{"formula": "clean AlN(101̄0) surface", "case": "surface Al atom (bonded to 3 N, and to N of the adsorbate; level with the adsorbate-free surface's top heavy atom; one of 2 alike) beside reacted SiMe2(NMe2)2 (split into C4H12NSi (on Al and N) and C2H6N (on Al)), areal coverage of 1.08 per square nanometer", "xc": "r²SCAN+rVV10", "remark": "other products may be lower", "shortest Al–N bond length [Å]": 1.78, "length of the longest aluminum–nitrogen bond [Å]": 1.88, "bond length between surface Al and adsorbate N [Å]": 2.00}